Simulation summary

crystal, system, theory, remark, reaction energy (each species adsorbed separately) [eV]
reaction NH3* → NH2* + H* on Ru(0001) precovered with 1.3 dmbd per nm², "1.59 nm² cell, dmbd: 2,3-dimethylbutadiene", rev-vdW-DF2, not checked against measurements, -0.21
the reaction Mo((CH3)3CN)2* + O* → Mo(CH3C(CH2)(CH3)N)((CH3)3CN)* + OH* on Mo(110), -, optB88-vdW//rev-vdW-DF2, this method puts whole depositions too far uphill; a ligand is bound by another atom than usual, 0.50